DFT results

| formula | space group | functional | remark | E$_{f}$ [eV per atom] |
|---|---|---|---|---|
| CeAgGe | P6$_{3}$mc, #186 | mBEEF | doubtful: it includes the strain energy of another functional's geometry | -0.59 |
| Au$_{2}$GeO$_{3}$ | Cc, #9 | MACE-MPA-0 (machine-learned potential) | doubtful: it relaxed to a cell whose proportions differ from the given one's by over 8% | -0.73 |
| CaMg$_{3}$ | P6$_{3}$/mmc, #194 | PBEsol+D3(BJ) | doubtful: it includes the strain energy of another functional's geometry | -0.04 |
| FeCoPt | P-6m2 | SCAN+rVV10 | doubtful: it includes the strain energy of another functional's geometry | -0.26 |